Computed values

With BEEF-vdW on rev-vdW-DF2 geometries, we obtain for an ordered monolayer of the thiol C8H18S (R-SH → RS* + H*, R = octyl, H* on a surface anion) on pristine (001) facet of monoclinic-phase HfO$_{2}$ (grafting density 3.79 molecules/nm², 1 per simulation cell) (remark: this kind of calculation missed its lab check; such changes were mostly too negative) a work function change upon coating (vacuum level shift, no band bending) of -1.15 eV.
With r2SCAN+rVV10, we obtain for monoclinic ZrO$_{2}$, space group P21/c, doped with lutetium (6.25% of cation sites) and containing 1.56% compensating oxygen vacancies (+2% biaxial strain relative to the polar phase's (111) plane, lowest-energy orientation for this phase, one Zr$_{30}$Lu$_{2}$O$_{63}$ SQS cell) (remark: not checked against measurements) a shortest cell edge in the pseudocubic setting of 4.990 Å, an intermediate pseudo-cubic cell parameter of 5.145 Å and a long-axis lattice parameter of the pseudocubic cell of 5.345 Å.
Calculations on the substitution of Cl⁻ for H$_{2}$O in [SnCl$_{3}$(H$_{2}$O)$_{3}$]⁺ to form [SnCl$_{4}$(H$_{2}$O)$_{2}$] in aqueous solution with DLPNO-CCSD(T)/CBS//B3LYP-D4 plus ωB97M-V/SMD solvation with no outer waters (remark: the same calculation in ωB97M-V/SMD missed its lab check; the method's mean absolute error on like measurements is 9.5 log units) yield a log10 K$_{assoc}$ at T = 25 °C of 14.5.
With optB88-vdW//rev-vdW-DF2, we obtain for the reaction Ta(CH3O)* → Ta* + CH3O* on Al-terminated Al3Ta(110) (remark: this method puts whole depositions too far uphill) a surface reaction energy ΔE, each adsorbate in its own cell of 0.54 eV.
With r2SCAN-D4/SMD//B3LYP-D4 with no outer waters and a literature proton hydration energy, we obtain for the deprotonation of [Hf(HO$_{2}$)(OH)$_{3}$(H$_{2}$O)$_{2}$] to [Hf(O$_{2}$)(OH)$_{3}$(H$_{2}$O)$_{2}$]⁻ and H⁺ in aqueous solution (ligand, in any protonation state: peroxide) (remark: the same calculation in ωB97M-V/SMD missed its lab check; the method's mean absolute error on like measurements is 4.0 log units) a pKa (25 °C) of 6.1.
Calculations on the reaction Mo(CO)6 → Mo(CO)5* + CO at a full inhibitor layer of HCOOH (bound by HCOOH + NH2* → CHO2* + NH3; 4.3 per nm²), less one molecule per cell, on a-Si$_{3}$N$_{4}$ with an areal density of 4.3 per nm² for NH$_{2}$ and 4.3 per nm² for NH (1.16 nm² periodic slab model) with r2SCAN+rVV10 (remark: not checked against measurements; its edge-sharing tetrahedra may be unusually reactive; one patch of a glass that a learned potential made; the slab has a lower form) yield an energy of the transition state with respect to the separated reactants of 0.72 eV, an activation energy E$_{a}$ referenced to the adsorbed state of 1.39 eV, a ΔE‡ shift of the TS level by the inhibitor (inhibited − uninhibited, best site on each) of 0.18 eV, a reaction energy to the adsorbed products, relative to the separated reactants of 0.04 eV and a reaction energy including product desorption, relative to the separated reactants of 0.30 eV.
With DFT (LDA), we obtain for La-doped wurtzite Al$_{0.75}$Sc$_{0.25}$N with La on 16.7% of cation sites ((0001)-oriented film at +2% biaxial strain, single Al$_{28}$Sc$_{12}$La$_{8}$N$_{48}$ special quasirandom structure) (remark: the same calculation in r2SCAN+rVV10 missed its lab check) a k_t² of 24.8 %.
Calculations on the 28 In atoms in amorphous In-Ga-Zn-O (In:Ga:Zn = 2:1:2) (non-defective cell, melt-quench realization 4) with HSE06 on r2SCAN geometries (remark: such values missed their lab check, which had only other elements; a learned potential made the glass) yield a mean abs(C_Q) of In-115 over all sites of 201 MHz, a mean absolute ¹¹⁵In C_Q of the 14 InO5 sites of 213 MHz and a mean absolute ¹¹⁵In C_Q of the 13 InO6 sites of 190 MHz.
With PBE0-D3(BJ)/SMD//B3LYP-D4, we obtain for the aqueous-phase hydrolysis of the Si-Ge linkage by water in the Si(GeH$_{3}$)$_{3}$-GeH$_{3}$ cluster representing SiGe (+3 explicit H2O, pure H2O, direct, no adduct) (remark: this method missed its lab check; the change with temperature is unreliable; rough, as its top isn't a saddle; ωB97M-V's barriers for Ge and SiGe are far above those from measured etch rates) a log10 of the per-bond transition state theory rate in s⁻¹ at 80 °C in pure H2O of -9.8 and a log10 of the per-bond transition state theory rate in s⁻¹ at 160 °C in pure H2O of -6.9.
Calculations on oxygen vacancy in amorphous In–Zn–O (In:Zn = 1:2) (156-atom cell, configuration 2) with hybrid DFT (HSE06) (remark: a learned potential made the glass; not checked against measurements; corrected for the glass's own relaxation) yield a percolation barrier for migration, referenced to the deepest site, charge +2 of 1.14 eV.
With r2SCAN+rVV10, we obtain for TiO$_{2}$ in the rutile structure with Ga on 1 of the Ti sites and Li on 1 of the interstitial sites in 8 formula units (lowest-energy configuration found, zero stress, space group P$\bar{1}$, axes of the ideal rutile cell with a ≤ b) (remark: this method missed its lab check; undoped rutile TiO2 comes out much too soft) an a-axis soft-mode frequency of 35 cm⁻¹, a soft-mode frequency (E ∥ b) of 35 cm⁻¹, a soft TO mode frequency for E ∥ c of 119 cm⁻¹, a soft-mode fraction of the ionic dielectric constant along a of 0.65, a fractional soft-mode contribution to ε$_{ion}$ along b of 0.28 and a soft-mode fraction of the ionic dielectric constant along c of 0.27.
Calculations on MgIr3Si7 [R-3c] (r2SCAN structure) with LAK yield a ρλ along the a axis at constant λ of 26.5 ×10⁻¹⁶ Ω m², a ρλ along the c axis at constant λ of 27.4 ×10⁻¹⁶ Ω m² and a resistivity-mean free path product ρλ in the constant-λ approximation (from the orientationally averaged conductivity) of 26.8 ×10⁻¹⁶ Ω m².
With optB88-vdW//rev-vdW-DF2, we obtain for the decomposition of surface-bound CNH to surface-bound CN and hydrogen adatom on Ru(10$\bar{1}$5) (remark: not checked against measurements) a surface reaction energy ΔE, each adsorbate in its own cell of -0.19 eV.
Calculations on trigonal Al$_{3}$Pt$_{2}$ [P$\bar{3}$m1] (Al-rich by 0.2 at.%) with RPBE + transition-state theory with r2SCAN vibrations (remark: the same calculation in r2SCAN missed its lab check on diffusion in compounds; a lower path may exist) yield a diffusion activation energy Q in the c direction at 300 °C for net transport of entire formula units (not tracer diffusion) of 3.17 eV, a base-10 logarithm of the formula-unit diffusion coefficient for net, non-tracer transport parallel to c, in cm²/s, at 100 °C of -44.1, a base-10 logarithm of the formula-unit diffusion coefficient for net, non-tracer transport parallel to c, in cm²/s, at 300 °C of -29.1 and a base-10 logarithm of the formula-unit diffusion coefficient for net, non-tracer transport parallel to c, in cm²/s, at 400 °C of -25.0.
Calculations on an As atom (bonded to 2 Ga at 2.48 Å and 2 In at 2.63 to 2.70 Å; 3.6 Å from the defect's centre; 4.0 Å into the In0.5Ga0.5As from the interface) at O on As's site with added H (charge 0; 4.4 Å into the In0.5Ga0.5As from the interface) in a stack of Al$_{2}$O$_{3}$ on arsenic-terminated (001) In$_{0.5}$Ga$_{0.5}$As with HSE06 ΔSCF (remark: atoms' shifts narrowly missed their lab check; one small model of the interface; the alloy is an ordered stand-in) yield an As 3d XPS chemical shift relative to the average binding energy inside defect-free In$_{0.5}$Ga$_{0.5}$As of 0.01 eV.
With DFT (r2SCAN), we obtain for Na_i in CDO (SiCOH), CH3/Si = 2/3 (+1 charge state, average over supercells) (remark: not checked against measurements; the glass is a bond-switching model) a ΔE‡ for 10 Å migration from the lowest-energy site of 0.80 eV.
Calculations on an O atom (bonded to 1 In and 2 Ga; 2.88 Å from the defect) at an O vacancy holding one H (charge -1; as H on metal; the missing O was bonded to 2 In and 1 Ga; nearest metals Ga at 1.8 Å, In at 2.2 Å, In at 2.5 Å, Ga at 3.2 Å and In at 3.5 Å) in underdense amorphous InGaZnO$_{4}$ of density 5.24 g/cm³ with DFT (r2SCAN) (remark: such values missed their lab check; a learned potential made the glass; metals trap two of the electrons, and in HSE06 such forms are almost never as stable as charge +1; includes a lasting rearrangement of the glass) yield a ¹⁷O quadrupole coupling C_Q (eQV_zz/h) of 5.12 MHz and an EFG asymmetry parameter η of 0.18.
With PBE0-D3(BJ)//ωB97X-D3(BJ), we obtain for e + CrO$_{2}$I$_{2}$ → I + CrO$_{2}$I+ + 2e (dissociative ionization, gas phase) (remark: not checked against measurements; the double hybrid and the other functionals disagree; includes a large, rough spin-orbit shift; a ground state's spin is unsure) a 0 K thermochemical limit for the reaction of 11.69 eV.
Calculations on interstitial H next to interstitial O in alpha-quartz SiO2 [P3221] (charge 0, spin 1/2, about C1 symmetry, nucleus: O with 2 Si at 1.64 to 1.68 Å, 2.08 Å from the atom with the most spin) with hybrid DFT (HSE06) yield a principal component of A(¹⁷O) with the smallest absolute value of 14.2 MHz, an intermediate-magnitude principal value of the ¹⁷O hyperfine tensor of 14.7 MHz, a ¹⁷O A-tensor eigenvalue of largest magnitude of -119 MHz and a core-polarization contribution to the ¹⁷O isotropic hyperfine coupling constant of 37.5 MHz.
Calculations on Co on N's site in free-standing monolayer h-BN with hybrid DFT (HSE06) (remark: such sites, shapes and spins missed their lab check) yield a M$_{tot}$ (spin only, q = +1) of 1 μB, a distance from Co to the nearest B atom, charge state q = +1 of 1.88 Å, a Bader charge on Co (q = +1) of -0.07 e, a M$_{tot}$ (spin only, q = 0) of 0.0 μB, a distance from Co to the nearest B atom, charge state q = 0 of 1.84 Å and a Bader charge on Co (q = 0) of -0.39 e.
With a collision-limit estimate on ωB97M-V//PBE0-D3(BJ), we obtain for the gas-phase reaction BiH2(OiPr) → BiH2 + OiPr (remark: not checked against measurements) a log10(k∞,max/s⁻¹) at 200 °C of -6.9, a log10(k∞,max/s⁻¹) at 300 °C of -2.5 and a log10(k∞,max/s⁻¹) at 400 °C of 0.5.
Calculations on interstitial Fe in alpha-Al2O3 [R-3c] with r2SCAN with HSE06 band edges (remark: a lower state may be missing; an unsure finite-size correction; such peaks were too low in GaN) yield a peak photon energy emitted if electron capture by the +3 charge state is radiative of 4.92 eV.
With r2SCAN+rVV10, we obtain for tetragonal (P42/nmc) Hf0.5Zr0.5O2 with Cd on 9.38% of the cation sites and compensating vacancies on 4.69% of the O sites (stress-free, one quasi-random Zr15Hf14Cd3O61 cell) (remark: this method missed its lab check; the polar phase is strongly distorted; a more distorted form of the stress-free polar phase is lower; the tetragonal cell is distorted, and is tetragonal only on average) an energy referenced to the polar Pca21 structure of -51.1 meV per formula unit.
Calculations on the gas-phase DEA channel BCl$_{2}$(NSi$_{2}$H$_{6}$) + e⁻ → BCl$_{2}$⁻ + NSi$_{2}$H$_{6}$ with ωB97M-V//ωB97X-D3(BJ) (remark: not checked against measurements) yield a 0 K thermochemical limit for the reaction of 4.48 eV.
Calculations on an O dangling bond (backed by one Ge) near the interface of GeO2 on Ge(001) (5.0 Å into the amorphous GeO2 from interface 2, total charge 0, reaction: O-H + H′2 → O-H′ + HH′) with r2SCAN + harmonic transition-state theory (remark: one path at one site in one model; only H's modes are counted; no tunnelling; not checked against measurements) yield a forward H/D kinetic isotope effect at 125 °C of 2.7, a forward H/D kinetic isotope effect at 400 °C of 2.4, a KIE (k$_{H}$/k$_{D}$) of the reverse reaction at 125 °C of 2.7 and a KIE (k$_{H}$/k$_{D}$) of the reverse reaction at 400 °C of 2.4.
Calculations on (0001) cleavage of hexagonal zinc [P6$_{3}$/mmc] (fracture between adjacent planes of atoms initially 2.46 Å apart) with DFT (r2SCAN) yield an unrelaxed separation energy at an opening displacement of 1.4 Å of 0.467 J m⁻², an unrelaxed separation energy at an opening displacement of 1.9 Å of 0.582 J m⁻², an unrelaxed separation energy at an opening displacement of 2.6 Å of 0.672 J m⁻², an unrelaxed separation energy at an opening displacement of 3.6 Å of 0.714 J m⁻² and an unrelaxed cleavage energy at full separation of 0.720 J m⁻².
With r2SCAN+rVV10+SOC, we obtain for free-standing monolayer 2H-MoSe$_{2}$ with O replacing Se next to a vacancy of Se in the opposite Se plane (remark: such values missed their lab check) a (0/+) defect level above the top of the valence band of -0.26 eV, a (0/+) defect level below the bottom of the conduction band of 1.72 eV, an ε(+1/0) vs. vacuum of -5.74 eV, a (-/0) defect level above the top of the valence band of 1.27 eV, a (-/0) defect level below the bottom of the conduction band of 0.19 eV and an ε(0/-1) vs. vacuum of -4.21 eV.
Calculations on cubic molybdenum [Im$\bar{3}$m] (strained along the (110) plane normal, no lateral cell relaxation) with DFT (r2SCAN) yield a spacing of the Mo-Mo neighbours stretched most by the load at 0% strain in tension of 2.729 Å, a spacing of the Mo-Mo neighbours stretched most by the load at 1.2% strain in tension of 2.751 Å, a spacing of the Mo-Mo neighbours stretched most by the load at 3% strain in tension of 2.784 Å, a spacing of the Mo-Mo neighbours stretched most by the load at 6% strain in tension of 2.839 Å, a spacing of the Mo-Mo neighbours stretched most by the load at 9% strain in tension of 2.895 Å and a spacing of the Mo-Mo neighbours stretched most by the load at 12% strain in tension of 2.952 Å.
Calculations on the reaction Al(C2H5)F2* → Al(C2H5)F* + F* on Al-terminated Al3Ti(110) with r2SCAN+rVV10//rev-vdW-DF2 (remark: this method puts whole depositions too far uphill) yield a surface reaction energy ΔE, each adsorbate in its own cell of 0.50 eV.
Calculations on a vacancy of Zn in wurtzite ZnO [P63mc] (charge +1, spin 3/2, about C3v symmetry, nucleus: O with 4 Zn at 1.95 to 1.98 Å, 3.04 Å from the atom with the most spin, mean of 6 alike) with DD-PBE0 on HSE06 geometries yield a ¹⁷O isotropic hyperfine coupling constant of -1.02 MHz, an anisotropic part b of the ¹⁷O hyperfine interaction (A∥ = a$_{iso}$ + 2b) of -1.99 MHz, a ¹⁷O quadrupole coupling constant of -0.64 MHz and a Voronoi spin population of the atom of 0.032 electrons.
Calculations on ZrO$_{2}$, tetragonal, S.G. P42/nmc, 12.5% of cation sites occupied by Ce (-2% biaxial strain relative to the polar phase's (001) plane, lowest-energy orientation for this phase, one Zr$_{28}$Ce$_{4}$O$_{64}$ SQS cell) with r2SCAN+rVV10 yield an average transverse effective charge Z*$_{T}$ of Ce of 5.46 e, an average transverse effective charge Z*$_{T}$ of Zr of 5.51 e and an average transverse effective charge Z*$_{T}$ of O of -2.75 e.
With hybrid DFT (HSE06), we obtain for an O vacancy with added 2 H near the interface of amorphous SiO2 on amorphous InGaZnO4 (0.3 Å into the amorphous SiO2 from interface 1) (remark: one site in one model) a net spin polarization N↑ − N↓ in charge state +1 of 1 μB and a maximum Hirshfeld spin moment on a single atom (O), charge state +1 of 0.60 μB.